## hydroxylated α-Al2O3(0001) surface with 15.3 bridging OH groups per nm², Cl atom (in Cl3MoO; bonded to Mo; accepting an H bond from O; one of 3 alike) of the adsorbed product of the step O-H* + MoOCl4 → O-MoOCl3* + HCl, coverage 0.73 × 10¹⁴ cm⁻²
r2SCAN on r2SCAN+rVV10 geometries results
remark: the product may have lower forms
net Bader charge of the chlorine atom in the ground state: -0.54 e
final-state Bader charge of Cl, including the core-hole charge: 0.07 e
change in adsorbate Bader electron population from the ground state to the core-hole state (overestimates electron transfer): 0.24
initial-state Cl 2p3/2 CLS range over like atoms (max − min): 0.39 eV

## Ru(0001) with a quarter monolayer of atomic oxygen adsorbed at hcp hollows in a (2×2) arrangement, Cl atom (bonded to 3 Ru of the surface) of reacted MoOCl4 (split into Cl3MoO (on O and Ru) and Cl (on Ru)), coverage 0.99 × 10¹⁴ cm⁻²
r2SCAN on r2SCAN+rVV10 geometries results
remark: other products may be lower
net Bader charge of the chlorine atom in the ground state: -0.39 e
final-state Bader charge of Cl, including the core-hole charge: 0.02 e
change in adsorbate Bader electron population from the ground state to the core-hole state (overestimates electron transfer): 0.66

## clean CoSi2(111) surface with Si–Co–Si trilayer termination, Cl atom (bonded to Ta; Cl-Ta 2.28 Å; one of 2 alike) of intact adsorbed TaCl5, coverage 0.91 × 10¹⁴ cm⁻²
r2SCAN on r2SCAN+rVV10 geometries results
remark: at best metastable, as a reacted form is lower
net Bader charge of the chlorine atom in the ground state: -0.50 e
final-state Bader charge of Cl, including the core-hole charge: 0.03 e
change in adsorbate Bader electron population from the ground state to the core-hole state (overestimates electron transfer): 0.70

## chlorinated monoclinic HfO2(-111), with 2.3 terminal Cl and 6.9 bridging Cl per nm², surface Cl atom (bonded to Hf; level with the surface's top heavy atom; one of 3 alike)
r2SCAN on r2SCAN+rVV10 geometries results
net Bader charge of the chlorine atom in the ground state: -0.66 e
final-state Bader charge of Cl, including the core-hole charge: 0.06 e

## added chlorine atom in amorphous Ru50Ta50, in one cell, at the most stable site, with nearby atoms Ru 2.37, Ru 2.48, Ta 2.48, Ru 2.51, Ta 2.62, Ta 2.70 Å away
r2SCAN results
remark: a learned potential made the glass
QTAIM charge on Cl: -0.75 e
Cl partial volume (approx.): 15.9 Å³
largest displacement of any host atom (here Ru): 1.30 Å

## α-cristobalite SiO2(101) with 2.4 OSiMe3 and 2.4 OH per nm², Cl atom (bonded to Zr; accepting an H bond from O; one of 4 alike) of intact adsorbed ZrCl4, coverage 0.61 per nm²
r2SCAN on r2SCAN+rVV10 geometries results
remark: one of several forms of this termination
net Bader charge of the chlorine atom in the ground state: -0.65 e
final-state Bader charge of Cl, including the core-hole charge: 0.05 e
change in adsorbate Bader electron population from the ground state to the core-hole state (overestimates electron transfer): 0.13
initial-state Cl 2p3/2 CLS range over like atoms (max − min): 0.37 eV

## 2H-tungsten(IV) selenide, N_Se-Cl_Se associate, 2H polytype, at the measured lattice, charge 0, atom: Cl with 3 W at 2.54 to 2.55 Å, 1 N at 2.76 Å and 6 Se at 3.27 to 3.28 Å, part of the defect
r2SCAN results
net Bader charge on Cl in the ground state: -0.55 e

## added chlorine atom in amorphous TaN, in one cell, at the highest saddle of the easiest endless path, with nearby atoms Ta 2.36, Ta 2.38, N 2.44, Ta 2.44, N 2.50, N 2.57, N 2.64, N 2.68, Ta 2.69 Å away
r2SCAN results
remark: a learned potential made the glass
QTAIM charge on Cl: -0.73 e
Cl partial volume (approx.): 12.6 Å³
largest displacement of any host atom (here N): 1.38 Å

## chlorine-passivated Si(100)-2×1 surface with a single Cl on every dimer atom, Cl atom (in CH3AlCl; bonded to Al) of reacted AlMe2Cl (split into CH3AlCl2 (with Cl from the slab, with no bond to the surface) and CH3 (on Si)), coverage 0.85 × 10¹⁴ cm⁻²
r2SCAN on r2SCAN+rVV10 geometries results
remark: other products may be lower
net Bader charge of the chlorine atom in the ground state: -0.81 e
final-state Bader charge of Cl, including the core-hole charge: 0.03 e
change in adsorbate Bader electron population from the ground state to the core-hole state (overestimates electron transfer): 0.16

## pristine tungsten (110) substrate, Cl atom (in Cl2HSi; bonded to Si, and to W of the surface) of reacted SiHCl3 (split into Cl2HSi (on W) and Cl (on W)), coverage 0.88 × 10¹⁴ cm⁻²
r2SCAN on r2SCAN+rVV10 geometries results
remark: other products may be lower
net Bader charge of the chlorine atom in the ground state: -0.70 e
final-state Bader charge of Cl, including the core-hole charge: -0.09 e
change in adsorbate Bader electron population from the ground state to the core-hole state (overestimates electron transfer): 0.65

## bare (10-10) face of AlN, Cl atom (in ClH2Si; bonded to Si, and to Al of the surface) of reacted SiH2Cl2 (split into ClH2Si (on Al and N) and Cl (on Al)), coverage 1.08 × 10¹⁴ cm⁻²
r2SCAN on r2SCAN+rVV10 geometries results
remark: other products may be lower
net Bader charge of the chlorine atom in the ground state: -0.81 e
final-state Bader charge of Cl, including the core-hole charge: -0.05 e
change in adsorbate Bader electron population from the ground state to the core-hole state (overestimates electron transfer): 0.18

## Mo(110) slab with a p(2×1) array of O adatoms in threefold-coordinated hollows (½ monolayer), Cl atom (in Cl3Hf; bonded to Hf, and to Mo of the surface) of the adsorbed product of the step HfCl4 → HfCl3* + Cl*, coverage 0.89 × 10¹⁴ cm⁻²
r2SCAN on r2SCAN+rVV10 geometries results
remark: the product may have lower forms
net Bader charge of the chlorine atom in the ground state: -0.62 e
final-state Bader charge of Cl, including the core-hole charge: -0.03 e
change in adsorbate Bader electron population from the ground state to the core-hole state (overestimates electron transfer): 0.53

## bare (110) face of NiAl, Cl atom (bonded to Mo) of intact adsorbed MoOCl4, coverage 1.08 × 10¹⁴ cm⁻²
r2SCAN on r2SCAN+rVV10 geometries results
remark: may be in another magnetic state; at best metastable, as a reacted form is lower
net Bader charge of the chlorine atom in the ground state: -0.47 e

## m-zirconium(IV) oxide, Cl_O center, charge -1, on the O site with 3 Zr at 2.05 to 2.16 Å, atom: Cl with 4 Zr at 2.44 to 3.18 Å and 9 O at 2.64 to 3.10 Å, part of the defect
r2SCAN results
net Bader charge on Cl in the ground state: -0.70 e

## RuSi (Pm-3m), interstitial Cl, most stable site, Cl next to 2 Si and 4 Ru
r2SCAN results
net Bader charge of chlorine: -1.05 e
QTAIM atomic basin volume of Cl: 13.6 Å³

## bare (110) face of RuAl, Cl atom (bonded to W; one of 3 alike) of intact adsorbed WCl6, coverage 1.00 × 10¹⁴ cm⁻²
r2SCAN on r2SCAN+rVV10 geometries results
remark: at best metastable, as a reacted form is lower; a charge-transfer final state, so the main line may lie higher
final-state Bader charge of Cl, including the core-hole charge: 0.03 e
change in adsorbate Bader electron population from the ground state to the core-hole state (overestimates electron transfer): 0.90

## bare hexagonal La2O3(0001), Cl atom (in Cl3Hf; bonded to Hf) of the adsorbed product of the step HfCl4 → HfCl3* + Cl*, coverage 0.83 per nm²
r2SCAN on r2SCAN+rVV10 geometries results
remark: the product may have lower forms; a little less sure, as it converged slowly
final-state Bader charge of Cl, including the core-hole charge: 0.09 e
change in adsorbate Bader electron population from the ground state to the core-hole state (overestimates electron transfer): 0.26

## a-InGaZnO4 with OH coverage of 6.9 nm⁻², Cl atom (in Cl4Ta; bonded to Ta) of reacted TaCl5 (split into Cl4Ta (on In and O) and Cl (on Ga)), coverage 0.86 × 10¹⁴ cm⁻²
r2SCAN on r2SCAN+rVV10 geometries results
remark: one small patch, and a learned potential made the glass; the surface is metastable, as it has a lower form; other products may be lower
net Bader charge of the chlorine atom in the ground state: -0.60 e
final-state Bader charge of Cl, including the core-hole charge: 0.08 e
change in adsorbate Bader electron population from the ground state to the core-hole state (overestimates electron transfer): 0.28

## bare TiN(100), Cl atom (bonded to Ti of the surface) of reacted ClF3 (split into Cl (on Ti) and 3 × F (on Ti)), coverage 0.86 per nm²
r2SCAN on r2SCAN+rVV10 geometries results
remark: other products may be lower
net Bader charge of the chlorine atom in the ground state: -0.63 e
final-state Bader charge of Cl, including the core-hole charge: 0.01 e
change in adsorbate Bader electron population from the ground state to the core-hole state (overestimates electron transfer): 0.43

## pristine aluminum (111) substrate, Cl atom (bonded to Al of the surface) of reacted SiH2Cl2 (split into ClH2Si (on Al) and Cl (on Al)), coverage 0.91 × 10¹⁴ cm⁻²
r2SCAN on r2SCAN+rVV10 geometries results
remark: other products may be lower
net Bader charge of the chlorine atom in the ground state: -0.82 e
final-state Bader charge of Cl, including the core-hole charge: -0.11 e
change in adsorbate Bader electron population from the ground state to the core-hole state (overestimates electron transfer): 0.38

## clean NiSi(010) surface (indexed in Pnma with b as the shortest axis), Cl atom (in Cl2P; bonded to P, and to Ni of the surface) of reacted PCl3 (split into Cl2P (on Ni and Si) and Cl (on Si)), coverage 0.89 × 10¹⁴ cm⁻²
r2SCAN on r2SCAN+rVV10 geometries results
remark: the thin slab distorts; the surface is metastable, as it has a lower form; other products may be lower
net Bader charge of the chlorine atom in the ground state: -0.50 e
final-state Bader charge of Cl, including the core-hole charge: 0.00 e
change in adsorbate Bader electron population from the ground state to the core-hole state (overestimates electron transfer): 0.74

## hydroxylated bixbyite Y2O3(111), with 3.1 bridging OH per nm², Cl atom (in Cl3Hf; bonded to Hf, and to Y of the surface; accepting an H bond from O) of the adsorbed product of the step O-H* + HfCl4 → O-HfCl3* + HCl, coverage 0.52 per nm²
r2SCAN on r2SCAN+rVV10 geometries results
remark: the product may have lower forms
net Bader charge of the chlorine atom in the ground state: -0.77 e
final-state Bader charge of Cl, including the core-hole charge: 0.01 e
change in adsorbate Bader electron population from the ground state to the core-hole state (overestimates electron transfer): 0.23

## pristine iridium (111) substrate, Cl atom (in Cl2Ti; bonded to Ti, and to Ir of the surface) of the adsorbed product of the step TiCl3* → TiCl2* + Cl* (earlier: TiCl4 dissociates at its bond to Cl), coverage 0.98 × 10¹⁴ cm⁻²
r2SCAN on r2SCAN+rVV10 geometries results
remark: the product may have lower forms
net Bader charge of the chlorine atom in the ground state: -0.53 e
final-state Bader charge of Cl, including the core-hole charge: -0.01 e
change in adsorbate Bader electron population from the ground state to the core-hole state (overestimates electron transfer): 0.68

## pristine cobalt (0001) substrate, Cl atom (in Cl3MoO; bonded to Mo, and to Co of the surface; one of 2 alike) of the adsorbed product of the step MoOCl4 → MoOCl3* + Cl*, coverage 1.19 × 10¹⁴ cm⁻²
r2SCAN on r2SCAN+rVV10 geometries results
remark: the product may have lower forms
net Bader charge of the chlorine atom in the ground state: -0.56 e
final-state Bader charge of Cl, including the core-hole charge: -0.02 e
change in adsorbate Bader electron population from the ground state to the core-hole state (overestimates electron transfer): 0.72

## bare cubic TaN(100), distorted, Cl atom (bonded to Hf, and to Ta of the surface; one of 4 alike) of intact adsorbed HfCl4, coverage 0.65 per nm²
r2SCAN on r2SCAN+rVV10 geometries results
remark: the thin slab distorts; the surface is metastable, as it has a lower form
net Bader charge of the chlorine atom in the ground state: -0.68 e
final-state Bader charge of Cl, including the core-hole charge: -0.05 e
change in adsorbate Bader electron population from the ground state to the core-hole state (overestimates electron transfer): 0.59
initial-state Cl 2p3/2 CLS range over like atoms (max − min): 0.13 eV

## pristine copper (111) substrate, Cl atom (bonded to 3 Cu of the surface) of reacted Si2Cl6 (split into Cl5Si2 (on Cu) and Cl (on Cu)), coverage 1.14 × 10¹⁴ cm⁻²
r2SCAN on r2SCAN+rVV10 geometries results
remark: other products may be lower
net Bader charge of the chlorine atom in the ground state: -0.54 e
final-state Bader charge of Cl, including the core-hole charge: -0.02 e
change in adsorbate Bader electron population from the ground state to the core-hole state (overestimates electron transfer): 0.56

## hydroxylated (111)-oriented MgO slab with 13.1 bridged OH groups per nm², Cl atom (no bond to the surface; accepting 3 H bonds from O) of reacted HCl (split into Cl (with no bond to the surface) and H (on O)), coverage 1.09 × 10¹⁴ cm⁻²
r2SCAN on r2SCAN+rVV10 geometries results
remark: other products may be lower
net Bader charge of the chlorine atom in the ground state: -0.77 e
final-state Bader charge of Cl, including the core-hole charge: 0.05 e
change in adsorbate Bader electron population from the ground state to the core-hole state (overestimates electron transfer): 0.18

## clean rutile TiO2(110) surface, Cl atom (bonded to Ti of the surface) of the adsorbed product of the step HfCl4 → HfCl3* + Cl*, coverage 0.87 × 10¹⁴ cm⁻²
r2SCAN on r2SCAN+rVV10 geometries results
remark: the product may have lower forms
net Bader charge of the chlorine atom in the ground state: -0.50 e
final-state Bader charge of Cl, including the core-hole charge: 0.11 e
change in adsorbate Bader electron population from the ground state to the core-hole state (overestimates electron transfer): 0.33

## hydroxylated β-Ga2O3(010), with 5.8 terminal OH and 5.8 bridging OH per nm², Cl atom (in Cl3Hf; bonded to Hf; one of 2 alike) of the adsorbed product of the step O-H* + HfCl4 → O-HfCl3* + HCl, coverage 0.73 per nm²
r2SCAN on r2SCAN+rVV10 geometries results
remark: the product may have lower forms
net Bader charge of the chlorine atom in the ground state: -0.66 e
final-state Bader charge of Cl, including the core-hole charge: 0.09 e
change in adsorbate Bader electron population from the ground state to the core-hole state (overestimates electron transfer): 0.20

## bare Pt(111), Cl atom (in ClMoO2; bonded to Mo) of the adsorbed product of the step MoO2Cl2 → MoO2Cl* + Cl*, coverage 0.94 per nm²
r2SCAN on r2SCAN+rVV10 geometries results
remark: the program warned about the relaxation's electronic state; the product may have lower forms
net Bader charge of the chlorine atom in the ground state: -0.48 e
final-state Bader charge of Cl, including the core-hole charge: 0.06 e
change in adsorbate Bader electron population from the ground state to the core-hole state (overestimates electron transfer): 0.67

## an extra Cl atom in amorphous Ti35Si22N43, in one cell, at the highest saddle of the easiest endless path, with nearby atoms Si 2.52, Ti 2.54, N 2.60, Si 2.61, Ti 2.61, Ti 2.62, N 2.64, N 2.81, N 2.87, Ti 3.02 Å away
r2SCAN results
remark: a learned potential made the glass
QTAIM charge on Cl: -0.76 e
Cl partial volume (approx.): 8.2 Å³
change in the cell's magnetic moment on adding Cl: 0.03 μB
largest displacement of any host atom (here N): 0.86 Å

## gaseous tungsten hexachloride (WCl6), Cl atom (bonded to W; one of 6 alike), isolated gas-phase molecule
r2SCAN on r2SCAN+rVV10 geometries results
net Bader charge of the chlorine atom in the ground state: -0.42 e
final-state Bader charge of Cl, including the core-hole charge: 0.11 e